DFT results

| Formula | Space group | Functional | Result |
|---|---|---|---|
| NbRuMo4 | P3m1 | r²SCAN | atomic volume 16 A^3/atom |
| Cd4SnTe5 | R3m | GGA-PBEsol | mh* (harmonic average over directions) 0.585 mₑ |